Calculated properties

crystal & space group & case & functional & remark & result \\
\hline
barium magnesium niobate & P-3m1 & Ba on the Mg site & r²SCAN with HSE06 band edges & - & E(+2/0) - E_VBM 1.44 eV; E_CBM - E(+2/0) 2.83 eV \\
wurtzite beryllium oxide & - & interstitial H atom & r2SCAN meta-GGA & - & E(+1/-1) - E_VBM 4.66 eV \\
Ti2Rh2SbAs & Pm & Ge replacing As, 1a site at (0.25, 0, 0.24) & HSE06 hybrid DFT & - & E(0/-1) - E_VBM 0.02 eV; E_CBM - E(0/-1) 1.48 eV \\
zinc-blende aluminum antimonide & - & Al interstitial & HSE06 hybrid DFT & - & E(+1/0) - E_VBM 1.73 eV; E_CBM - E(+1/0) 0.04 eV \\
baddeleyite-type hafnia & - & Sc replacing Hf complexed with Ba replacing Hf & r2SCAN meta-GGA & the host may rearrange around Ba_Hf–Sc_Hf(-1) & E(-1/-3) - E_VBM 1.31 eV \\
AgScP2S6 & P-31c & As replacing S & HSE06 hybrid DFT & - & E(+1/0) - E_VBM 0.41 eV; E_CBM - E(+1/0) 2.55 eV; E(0/-1) - E_VBM 1.38 eV; E_CBM - E(0/-1) 1.59 eV \\
shcherbinaite (vanadium(V) oxide) & - & Mo replacing vanadium & HSE06 hybrid DFT & further charges may be stable & E(+1/0) - E_VBM 2.41 eV; E_CBM - E(+1/0) 0.85 eV \\
Zn2SnO4 & Cmmm & Sn on Zn's site & HSE06 hybrid DFT & further charges may be stable & E(+2/+1) - E_VBM 2.44 eV; E_CBM - E(+2/+1) 0.05 eV; E(+1/0) - E_VBM 2.47 eV; E_CBM - E(+1/0) 0.01 eV \\